DFT results

compound	symmetry	system	functional	remark	result
BN	F-43m, no. 216	Sb incorporated on the B sublattice (Sb_B), uncharged	r2SCAN + T-matrix and Boltzmann transport	this method missed its lab check	n_defect for a 10% reduction in κL at 300 K 1.4e+18 per cm³; n_defect for a 50% reduction in κL at 300 K 2.4e+19 per cm³
unsupported 3-cation-layer Hf0.5Zr0.5O2 (010) slab cleaved from the monoclinic P21/c phase	-	alternately stacked hafnium and zirconium planes, uncoated	HSE06 on r2SCAN+rVV10 geometries	this method missed its lab check; it may have no barrier to the lower form; only metastable; the k-mesh can miss a band edge	bulk-referenced ionization potential on the side with the higher vacuum level 8.59 eV; ionization energy from the bulk VBM at the surface with the lower vacuum level 8.26 eV
the gas-phase reaction Zr(NEt2)4 → Zr(NEt2)3 + NEt2	-	-	ωB97M-V//PBE0-D3(BJ)	not checked against measurements	enthalpy of bond dissociation at 298 K 371.0 kJ mol⁻¹; Gibbs free energy of reaction at 298 K and 1 bar 309 kJ mol⁻¹; Gibbs free energy of reaction at 500 K and 1 bar 265 kJ mol⁻¹; Gibbs free energy of reaction at 700 K and 1 bar 223 kJ mol⁻¹
otherwise hydrogen-covered silicon (110) surface	-	reaction SiH2Cl2(g) → SiH2Cl* + Cl* (dissociative adsorption; SiH2Cl goes to the Ge atom and Cl to the Si atom) at two bonded surface atoms (bare Si and bare Ge), 1.25 nm² supercell	transition-state theory on rev-vdW-DF2//r2SCAN+rVV10	r2SCAN+rVV10 missed its lab check on barriers	log10 of the gas-surface reaction rate in s⁻¹ per free site at a reactant gas pressure of 1 Torr and 400 °C 1.2; log10 of the gas-surface reaction rate in s⁻¹ per free site at a reactant gas pressure of 1 Torr and 600 °C 1.1; log10 of the gas-surface reaction rate in s⁻¹ per free site at a reactant gas pressure of 1 Torr and 800 °C 1.2; log10 of the gas-surface reaction rate in s⁻¹ per free site at a reactant gas pressure of 1 Torr and 1000 °C 1.2; log₁₀ of the first-order rate constant for reaction from the adsorbed state, in s⁻¹, at 400 °C 9.9; log₁₀ of the first-order rate constant for reaction from the adsorbed state, in s⁻¹, at 600 °C 10.3
clean (100)-oriented TiN surface	-	reaction ethanedithiol → C2H5S2* + H* (by S-H scission, with the H going to the surface's N; ethanedithiol = 1,2-ethanedithiol), surface cell area 1.16 nm²	rev-vdW-DF2//r2SCAN+rVV10	r2SCAN+rVV10 missed its lab check on barriers	transition-state energy relative to the separated reactants -0.91 eV
reaction AlCpI2* → AlCpI* + I* on Al/Co-terminated CoAl(110)	-	-	RPBE//rev-vdW-DF2	this method puts whole depositions too far uphill; a bond is so stretched that an adsorbate may be little more than its pieces; close to its periodic image, so may depend on the cell's size	reaction energy for separately adsorbed reactants and products -0.16 eV
SiClF(a) → SiF(a) + Cl(a) on NiSi(111)-Ni/Si	-	-	r2SCAN+rVV10//rev-vdW-DF2	not checked against measurements	reaction energy for separately adsorbed reactants and products -0.94 eV
gaseous MoCpF	-	name: (cyclopentadienyl)fluoromolybdenum	ωB97M-V//ωB97X-D3(BJ)	-	change in cation energy upon geometry optimization from the neutral structure -0.18 eV; E(anion//anion) − E(anion//neutral) -0.04 eV